DFT results

An Al dopant on a C site (Al(C)) in zinc blende SiC (net charge +3 e, 2 unpaired e⁻, Al relaxed off-site as in an interstitial-vacancy complex) was studied in HSE06 (partly with r²SCAN force constants) + T-matrix (remark: not checked against measurements; the defect's scattering is probably a little low; a weak resonance can come from the cell's size; leaves out scattering by the defect's spin or reorientation; from a small supercell, whose images affect the defect strongly), where its phonon-scattering resonance frequency f_res equals 4.9 THz.